Simulation summary

| crystal | space group | case | functional | remark | result |
|---|---|---|---|---|---|
| Hf4Ti3N7 | No. 160 | - | AM05 | - | density of electronic states g(E) within roughly 0.4 eV on either side of the Fermi level 0.360 states/eV per atom |
| CaScSb | No. 139 | - | SevenNet-0 (machine-learned potential) | - | lowest zone-center optical phonon frequency (negative if imaginary) 69.72 1/cm |
| Pb8Se5STe2 | No. 22 | - | PET-OMat-S (machine-learned potential) | - | mean atomic volume 31.0 Å^3/atom |
| Ba2Cu3AuP8 | No. 5 | - | HSE06 | doubtful: it includes the strain energy of another functional's geometry | mixing energy relative to BaAu2P4 and BaCu2P4 in the Fddd structure -0.391 meV atom⁻¹ |
| TiMo2SiC4 | No. 156 | neutral oxygen interstitial (O_i), supercell size: 32 atoms | EV93 | - | density of electronic states g(E) within roughly 0.4 eV on either side of the Fermi level 0.280 states/eV per atom |
| Mg4CdTe5 | No. 160 | (11-20) facet, 9.1 Å thin film | SCAN | - | E_vac − E_CBM 3.30 eV |
| Yb2CN2O2 | No. 164 | sulfur dopant on a nitrogen site (S_N), sublattice concentration 1/8 | PBEsol | - | substitutional energy 0.32 eV |
| Cs2Fe2I5Br | Cm | - | r²SCAN | - | magnetic moment per atom 0.80 Bohr magnetons per atom |
| MnZnCr4S8 | No. 216 | neutral sulfur monovacancy (V_S) (next to 3 Cr and 1 Zn), pure-element reservoirs, 28-atom supercell | r²SCAN | - | formation energy 3.92 eV |
| Sr2Pt3Al4Ge | No. 115 | gallium dopant on a germanium site (Ga_Ge), sublattice concentration 1/4 | PET-OMat-S (machine-learned potential) | - | substitutional energy -0.07 eV |
| URbO3 | Pm-3m, cubic | rubidium-site potassium, 1 of 7 replaced | r2SCANh | doubtful | calculated largest spacing between adjacent energy levels near the Fermi level 2.606 eV |
| ScMo5 | No. 65 | - | HSE06 | - | calculated energy gap 0.00 eV |
| Mg3In2Ga | No. 65 | (010) facet, 20.4 Å thin film | HSE06 | - | density of electronic states g(E) within roughly 0.2 eV on either side of the Fermi level 0.356 states/eV per atom |
| SnI2 | No. 12 | nanosheet, number of layers: 1 | optB88-vdW | - | E_vac − E_CBM 4.02 eV |
| V7Ru | No. 229 | neutral vanadium monovacancy (v_V) (next to 8 V), supercell size: 32 atoms | r²SCAN | - | density of electronic states g(E) within roughly 0.4 eV on either side of the Fermi level 1.184 states/eV per atom |
| Al2PAs | No. 187 | - | PBEsol | - | density of electronic states g(E) within roughly 0.4 eV on either side of the Fermi level 0.202 states/eV per atom |